First-principles data

Calculations on a (100)-oriented CaPtGeSi2 surface (I4mm) (12.8 Å slab) with r²SCAN yield a calculated energy band gap of 0.0 eV.